DFT results

- chromium boride (CrB$_4$) in Immm, (110) surface plane, slab thickness = 7.3 Å: PBEsol (remark: doubtful) ⟨d$_{NN}$⟩ 1.768 angstrom, extent of the slab's atomic coordinates along the surface normal 5.550 angstrom, minimum distance between any two atoms 1.641 angstrom
- hcp Cd (10$\bar{1}$0) in P6$_3$/mmc, slab thickness = 7.6 Å: PBEsol ⟨d$_{NN}$⟩ 2.926 angstrom, extent of the slab's atomic coordinates along the surface normal 5.431 angstrom, minimum distance between any two atoms 2.926 angstrom
- GeSb2Te4 in R3m, sheet, 2 layers: rev-vdW-DF2 ⟨d$_{NN}$⟩ 2.987 angstrom, vertical distance between the top and bottom atoms 24.98 angstrom, mean interlayer spacing ⟨d⟩ 13.90 angstrom
- titanium vanadium silicide (TiVSi$_4$) in P2$_1$/m, (010) surface plane, slab thickness = 3.6 Å: PBE ⟨d$_{NN}$⟩ 2.441 angstrom, extent of the slab's atomic coordinates along the surface normal 2.080 angstrom, minimum distance between any two atoms 2.374 angstrom
- GaBSb2 in R3m, (11-20) surface, 8.0 Å film: PBEsol ⟨d$_{NN}$⟩ 2.346 angstrom, extent of the slab's atomic coordinates along the surface normal 7.180 angstrom, minimum distance between any two atoms 2.236 angstrom
- zirconium tantalum carbide (ZrTa$_4$C$_5$) in Immm, (010) surface plane, slab thickness = 9.0 Å: PBE ⟨d$_{NN}$⟩ 2.167 angstrom, extent of the slab's atomic coordinates along the surface normal 6.872 angstrom, minimum distance between any two atoms 2.055 angstrom
- ZnGe$_2$SiTe$_2$ in R3m, nanosheet, 1-layer: PBE+D3(BJ) ⟨d$_{NN}$⟩ 2.505 angstrom, vertical distance between the top and bottom atoms 7.922 angstrom, lattice constant a 4.110 angstrom
- RuCuAl$_2$ intermetallic in P4/mmm, (110) surface plane, slab thickness = 8.6 Å: PBEsol ⟨d$_{NN}$⟩ 2.531 angstrom, extent of the slab's atomic coordinates along the surface normal 6.522 angstrom, minimum distance between any two atoms 2.477 angstrom
- InGaAl3As5 in R3m, (11-20) facet, thickness t = 4.1 Å: PBE ⟨d$_{NN}$⟩ 2.442 angstrom, extent of the slab's atomic coordinates along the surface normal 2.922 angstrom, minimum distance between any two atoms 2.411 angstrom
- tungsten niobium silicide (WNbSi$_4$) in I4$_1$/amd, (001) surface plane, slab thickness = 12.0 Å: PBEsol ⟨d$_{NN}$⟩ 2.556 angstrom, extent of the slab's atomic coordinates along the surface normal 10.34 angstrom, minimum distance between any two atoms 2.521 angstrom
- 4H-PbI2 in P63mc, sheet, 3 layers: PBE+D3(BJ) ⟨d$_{NN}$⟩ 3.241 angstrom, vertical distance between the top and bottom atoms 17.84 angstrom, mean interlayer spacing ⟨d⟩ 7.019 angstrom
- Ag$_2$NaSbS$_4$ (100) in I$\bar{4}$2m, slab thickness = 6.1 Å: LDA ⟨d$_{NN}$⟩ 2.384 angstrom, extent of the slab's atomic coordinates along the surface normal 5.607 angstrom, minimum distance between any two atoms 2.331 angstrom
- orthorhombic MgSiN$_2$ (010), slab thickness = 12.9 Å: PBEsol ⟨d$_{NN}$⟩ 1.801 angstrom, extent of the slab's atomic coordinates along the surface normal 11.71 angstrom, minimum distance between any two atoms 1.644 angstrom
- FeSi-type MnSi (001), slab thickness = 9.0 Å: PBE ⟨d$_{NN}$⟩ 2.333 angstrom, extent of the slab's atomic coordinates along the surface normal 7.634 angstrom, minimum distance between any two atoms 2.292 angstrom
- Ag2CuSn in Pm, (010) surface, 16.0 Å film: PBEsol ⟨d$_{NN}$⟩ 2.738 angstrom, extent of the slab's atomic coordinates along the surface normal 14.11 angstrom, minimum distance between any two atoms 2.625 angstrom
- zinc gold germanide (ZnAuGe$_2$) in Pmn2$_1$, (100) surface plane, slab thickness = 4.0 Å: PBE ⟨d$_{NN}$⟩ 2.565 angstrom, extent of the slab's atomic coordinates along the surface normal 3.027 angstrom, minimum distance between any two atoms 2.558 angstrom